We ran r²SCAN+rVV10 on Hf(NEtMe)4 adsorbed on Si(111), with one Cl on each top Si atom (coverage 0.65 per nm², intact) (remark: the gap nearly closes, so it's sensitive to the cell and method) and found that its d_min(H_ads···Cl_surf), nonbonded is 2.80 Å and its largest Δd(Hf-N) on adsorption is -0.016 Å.